First-principles data

Formula	Case	Method	Remark	Result
Sn2 cluster on H-terminated Si(111) (one H per top Si atom)	lowest-energy geometry found, no chemical reaction with the support	r2SCAN+rVV10	this method missed its lab check; rests on an intact structure that is metastable against reacting with the surface	energy gain per atom on clustering of isolated adatoms (positive if clustering is favorable) 0.78 eV; energy to remove one atom from the cluster as an isolated adatom 1.57 eV; per-atom atomization energy of the supported cluster, to free atoms and the bare surface 1.58 eV
Rh_3 cluster on the clean Ti-terminated TiN(111) surface	lowest-energy geometry found, no chemical reaction with the support	RPBE	the same calculation in r2SCAN+rVV10 missed its lab check; the program warned about an electronic state; the slab's magnetism may be an artefact	energy gain per atom on clustering of isolated adatoms (positive if clustering is favorable) 0.08 eV; energy to remove one atom from the cluster as an isolated adatom 0.18 eV